First-principles data

[PBEsol] ZnSnO3 (zinc tin trioxide) [R32], started as R32 (remark: without LO-TO splitting): highest Γ-point phonon frequency = 642 cm-1